Task: estimate the B2GP-PLYP-D3(BJ)//ωB97X-D3(BJ) result for the gas-phase dissociation Ru(NH2)(hfac)(CO)2 → Ru(hfac)(CO)2 + NH2 (hfac: hexafluoroacetylacetonato) (remark: not checked against measurements).
Answer: bond dissociation energy at 0 K 2.24 eV

Task: estimate the RPBE//rev-vdW-DF2 result for SiBr2CH3* dissociation to SiBrCH3* + Br* at the (110) surface of molybdenum (remark: not checked against measurements).
Answer: energy change of the surface reaction, each species adsorbed on its own -2.08 eV

Q: What does binary-encounter-Bethe (BEB) theory on G0W0 levels//ωB97X-D3(BJ) give for gaseous CoCl2(NH2) (name: amidodichlorocobalt) (remark: not checked against measurements)?
A: The electron-impact ionisation rate coefficient for Maxwellian electrons at kT = 2 eV is 2.4e-16 m³/s, the electron-impact ionisation rate coefficient for Maxwellian electrons at kT = 3 eV is 2.2e-15 m³/s, the electron-impact ionisation rate coefficient for Maxwellian electrons at kT = 5 eV is 1.5e-14 m³/s and the electron-impact ionisation rate coefficient for Maxwellian electrons at kT = 10 eV is 8.1e-14 m³/s.

Q: What does harmonic transition-state theory on RPBE//rev-vdW-DF2 give for the reaction SiH2Cl2* → SiHCl2* + H* on Co/Si-terminated CoSi(100) precovered with 1.9 (EtCp) per nm² (1.56 nm² cell) (remark: it may split as it lands)?
A: The log10 k_f(200 °C) in s⁻¹ is 11.1, the log10 k_f(300 °C) in s⁻¹ is 11.5 and the log10 k_f(400 °C) in s⁻¹ is 11.8.

Q: What does r²SCAN+rVV10 give for polar orthorhombic (Pca2_1) HfO2, La on 6.25% of cation sites, compensating O vacancies on 1.56% of O sites, uncompensated O vacancies on 3.12% of O sites (stress-free, single Hf30La2O61 special quasirandom structure, collective polarization reversal through the nonpolar tetragonal intermediate) (remark: not checked against measurements; an electronic state is unsure; the tetragonal structure is distorted)?
A: The polarisation switching barrier is 93.2 meV per formula unit, the ΔE between final and initial polarization states, E_final − E_initial, with dopants kept on their original sites is 65.6 meV per formula unit and the ferroelectric polarization P_s along c, half of the total reversal 2P_s is 43.6 μC cm⁻².

Q: What does HSE06 ΔSCF on r²SCAN+rVV10 geometries give for a Sn atom (in C4H12N2Sn; bonded to 2 N, and to 2 O of the surface) of the adsorbed product of the step O-H* + O-Sn(NMe2)3* → (O)2Sn(NMe2)2* + HNMe2 (earlier: Sn(NMe2)4 binds at O-H and loses NMe2 as HNMe2) on amorphous InGaZnO4 with 6.9 OH per nm² (coverage 0.86 per nm²) (remark: its lab check passed, but had no case like this; one small patch, and a learned potential made the glass; the surface is metastable, as it has a lower form; its calibration, in a metal, may not carry over; the product may have lower forms)?
A: The Sn 3d5/2 BE (vs. E_vac of the adsorbate-free surface, one-point calibration to experiment) is 491.06 eV.

Q: What does LDA give for an α-In2Se3-type monolayer of Ga2S2Se (S-Ga-Se-Ga-S from the bottom) (in a form with sixfold metals and the middle anion centred (AbCaB), on its own relaxed lattice) (remark: not checked against measurements; the gap closes away from the polar form, so it's sensitive to the k-mesh)?
A: The energy relative to the polar form is 161.24 meV per 5-atom cell.

Task: estimate the harmonic transition-state theory on optB88-vdW//rev-vdW-DF2 result for the reaction RuCl* → Ru* + Cl* on Ru/Si-terminated CsCl-type RuSi(110) precovered with 14.4 Si per nm² (cell cross-section 0.97 nm^2) (remark: the same calculation in rev-vdW-DF2 missed its lab check on clean surfaces' barriers; the surface itself rearranges).
Answer: log₁₀(k_−1/s⁻¹), reverse step, per site with θ = 1 for each reacting adsorbate, T = 300 °C 9.3